| formula | space group | system | theory | remark | result |
|---|---|---|---|---|---|
| monoclinic HfO2 | - | Ca–Nb defect pair (Ca_Hf–Nb_Hf), charge -2, spin 1/2, about C1 symmetry, nucleus: O with 1 Hf at 1.98 Å, 1 Nb at 1.99 Å and 1 Ca at 2.33 Å, 1.99 Å from the atom with the most spin | DD-PBE0 on HSE06 geometries | - | isotropic ¹⁷O hyperfine constant A_iso 3.65 MHz; uniaxial hyperfine constant b of the oxygen-17 nucleus (A∥ = a + 2b) -5.41 MHz; site spin magnetisation (Voronoi-cell integration) 0.045 electrons |
| Si2N2O | Cmc21 | B on Si's site next to P on Si's site, charge +1, spin 1/2, about C1 symmetry, nucleus: O with 1 B at 1.43 Å and 1 Si at 1.62 Å, 2.47 Å from the atom with the most spin | r2SCAN on HSE06 geometries | not fully relaxed; in a test radical the isotropic part was over 25% off the all-electron value | isotropic ¹⁷O hyperfine constant A_iso -9.92 MHz; uniaxial hyperfine constant b of the oxygen-17 nucleus (A∥ = a + 2b) -10.9 MHz |
| alpha-Al2O3 | R-3c, rhombohedral | Hf–O defect pair (Hf_Al–O_i), charge +2, spin 1/2, about C1 symmetry, nucleus: O with 1 O at 1.35 Å, 1 Al at 1.78 Å and 1 Hf at 2.45 Å, part of the defect and with the most spin | PBEsol on HSE06 geometries | - | isotropic ¹⁷O hyperfine constant A_iso -21.8 MHz; uniaxial hyperfine constant b of the oxygen-17 nucleus (A∥ = a + 2b) -75.4 MHz; site spin magnetisation (Voronoi-cell integration) 0.410 electrons |
| monoclinic ZrO2 | P21/c, monoclinic | Ca–Ti defect pair (Ca_Zr–Ti_Zr), charge -1, spin 1/2, about C1 symmetry, nucleus: O with 1 Ti at 1.86 Å, 1 Zr at 2.14 Å and 1 Ca at 2.56 Å, 2.17 Å from the atom with the most spin | DD-PBE0 on HSE06 geometries | this charge is never the stable one | isotropic ¹⁷O hyperfine constant A_iso -46.9 MHz; uniaxial hyperfine constant b of the oxygen-17 nucleus (A∥ = a + 2b) -62.2 MHz; C_Q(¹⁷O) -5.99 MHz; site spin magnetisation (Voronoi-cell integration) 0.391 electrons |
| monoclinic Ga2O3 | - | C–Li defect pair (C_O–Li_i), charge 0, spin 1/2, on the O site with 4 Ga at a mean 2.01 Å, about C1 symmetry, nucleus: O with 4 Ga at 1.87 to 2.12 Å, 3.09 Å from the atom with the most spin | DD-PBE0 on HSE06 geometries | this charge is never the stable one | isotropic ¹⁷O hyperfine constant A_iso -18.5 MHz; uniaxial hyperfine constant b of the oxygen-17 nucleus (A∥ = a + 2b) -6.43 MHz; C_Q(¹⁷O) -2.40 MHz; site spin magnetisation (Voronoi-cell integration) 0.039 electrons |
| zircon-type HfSiO4 | - | B–Si defect pair (B_Si–Si_Hf), charge -2, spin 1/2, about Cs symmetry, nucleus: O with 1 B at 1.54 Å, 1 Si at 1.75 Å and 1 Hf at 2.20 Å, 1.75 Å from the atom with the most spin, mean of 2 alike | PBEsol on HSE06 geometries | - | isotropic ¹⁷O hyperfine constant A_iso -13.7 MHz; uniaxial hyperfine constant b of the oxygen-17 nucleus (A∥ = a + 2b) -5.53 MHz; C_Q(¹⁷O) 4.44 MHz; site spin magnetisation (Voronoi-cell integration) 0.031 electrons |
| HfZrO4 | Pc | La on Zr's site next to Y on Zr's site, polar orthorhombic phase, Hf and Zr in alternate (001) planes, charge -1, spin 1/2, about C1 symmetry, nucleus: O with 1 O at 2.12 Å, 2 Hf at 2.18 to 2.26 Å, 1 Zr at 2.21 Å and 1 Y at 2.38 Å, 2.12 Å from the atom with the most spin | PBEsol on HSE06 geometries | this charge is never the stable one | isotropic ¹⁷O hyperfine constant A_iso -49.2 MHz; uniaxial hyperfine constant b of the oxygen-17 nucleus (A∥ = a + 2b) -54.6 MHz; C_Q(¹⁷O) -5.39 MHz; site spin magnetisation (Voronoi-cell integration) 0.347 electrons |
| α-quartz SiO2 | P3221 | Mg on Si's site next to Sn on Si's site, charge -1, spin 1/2, about C1 symmetry, nucleus: O with 1 Sn at 1.93 Å and 1 Mg at 2.01 Å, with the most spin | HSE06 | HSE06, which gave the structure, may spread the hole too far | isotropic ¹⁷O hyperfine constant A_iso -55.9 MHz; uniaxial hyperfine constant b of the oxygen-17 nucleus (A∥ = a + 2b) -97.2 MHz; C_Q(¹⁷O) 10.0 MHz; η_EFG 0.71; site spin magnetisation (Voronoi-cell integration) 0.640 electrons; l = 0 projected spin population in the atom's PAW sphere 0.011 electrons |
| zircon-type ZrSiO4 | - | La–vacancy defect pair (La_Zr–V_O), charge 0, spin 1/2, about Cs symmetry, nucleus: O with 1 Si at 1.61 Å and 2 Zr at 2.15 to 2.31 Å, 1.61 Å from the atom with the most spin, mean of 2 alike | PBEsol on HSE06 geometries | this charge is never the stable one | isotropic ¹⁷O hyperfine constant A_iso -28.3 MHz; uniaxial hyperfine constant b of the oxygen-17 nucleus (A∥ = a + 2b) -9.54 MHz; C_Q(¹⁷O) -2.77 MHz; site spin magnetisation (Voronoi-cell integration) 0.059 electrons |
| ZnO | - | N–S defect pair (N_O–S_O), charge 0, spin 1/2, about Cs symmetry, nucleus: O with 4 Zn at 1.96 to 1.98 Å, 6.26 Å from the atom with the most spin, mean of 2 alike | HSE06 | - | isotropic ¹⁷O hyperfine constant A_iso -2.16 MHz; uniaxial hyperfine constant b of the oxygen-17 nucleus (A∥ = a + 2b) -1.16 MHz; C_Q(¹⁷O) -0.72 MHz; η_EFG 0.89; site spin magnetisation (Voronoi-cell integration) 0.007 electrons; p contribution to the site's PAW-sphere spin magnetisation 0.006 electrons |
| MgO | - | B–vacancy defect pair (B_Mg–V_O), charge +2, spin 1/2, about Cs symmetry, nucleus: O with 6 Mg at 2.07 to 2.15 Å, 3.69 Å from the atom with the most spin | HSE06 | - | isotropic ¹⁷O hyperfine constant A_iso -18.5 MHz; uniaxial hyperfine constant b of the oxygen-17 nucleus (A∥ = a + 2b) -2.88 MHz; C_Q(¹⁷O) -0.55 MHz; η_EFG 0.11; site spin magnetisation (Voronoi-cell integration) 0.019 electrons; l = 0 projected spin population in the atom's PAW sphere 0.002 electrons |
| rutile GeO2 | P42/mnm, tetragonal | Ni substituting for Ge, charge -1, spin 1/2, about D2h symmetry, nucleus: O with 2 Ge at 1.81 Å and 1 Ni at 2.00 Å, 2.0 Å from the atom with the most spin, mean of 2 alike | r2SCAN on HSE06 geometries | in a test radical the isotropic part was over 25% off the all-electron value | isotropic ¹⁷O hyperfine constant A_iso -94.4 MHz; uniaxial hyperfine constant b of the oxygen-17 nucleus (A∥ = a + 2b) -12.0 MHz |